Within harmonic transition-state theory on rev-vdW-DF2, the reaction Ru(CH3)Cp(CO)2* → Ru(CH2)Cp(CO)2* + H* on Ru(0001) precovered with 7.5 NH per nm² (1.59 nm² cell) (remark: this method missed its lab check on clean surfaces' barriers; the layer has a lower arrangement that the search missed; may be too fast, as any rise to the separated fragments isn't counted) is found to have a log10 of the forward rate constant in s⁻¹ (200 °C) of 3.0, a log10 of the forward rate constant in s⁻¹ (300 °C) of 4.6, a log10 of the forward rate constant in s⁻¹ (400 °C) of 5.8 and a log10 of the reaction probability per collision from the gas (300 °C, if the layer doesn't block it) of 0.0.

Within harmonic transition-state theory on r2SCAN+rVV10//rev-vdW-DF2, the surface reaction Rh(acac)(CO)2* → Rh(CH3C(O)CHC(CH2)O)(CO)2* + H* on the Rh(211) surface carrying 5.6 preadsorbed Al per square nanometre (1.78 nm² cell, acac: acetylacetonate) (remark: the same calculation in rev-vdW-DF2 missed its lab check on clean surfaces' barriers; it may split as it lands; the slab's lower magnetic state isn't used; may be too fast, as any rise to the separated fragments isn't counted) is found to have a log10 of the forward rate constant in s⁻¹ (200 °C) of 1.1, a log10 of the forward rate constant in s⁻¹ (300 °C) of 3.1 and a log10 of the forward rate constant in s⁻¹ (400 °C) of 4.5.